According to r2SCAN meta-GGA, an O atom (bonded to 4 In; 2.32 Å from the defect) at an O vacancy (charge +2; the missing O was bonded to 3 In and 1 Zn; nearest metals In at 2.3 Å, Zn at 2.4 Å, In at 2.7 Å, In at 2.8 Å and In at 3.0 Å) in amorphous ternary oxide containing indium and zinc in a mole ratio of 2 to 1 (remark: such values missed their lab check; a learned potential made the glass; includes a lasting rearrangement of the glass) has a C_Q (e²qQ/h) of ¹⁷O of -2.17 MHz and an asymmetry parameter of the nuclear quadrupole interaction of 0.81.
According to r2SCAN meta-GGA, an O atom (bonded to 3 Ga; 3.18 Å from the defect) at an O vacancy with one H 2.9 Å away (charge -1; as H on metal; the missing O was bonded to 3 Ga; the metals nearest to the vacant site are Ga at 1.3 Å, Ga at 1.6 Å, Ga at 2.6 Å, Ga at 3.5 Å and Ga at 3.5 Å) in non-crystalline Ga2O3 (remark: such values missed their lab check; a learned potential made the glass; metals trap two of the electrons; the sign means little, as η is near 1) has a C_Q (e²qQ/h) of ¹⁷O of 5.13 MHz and an asymmetry parameter of the nuclear quadrupole interaction of 0.96.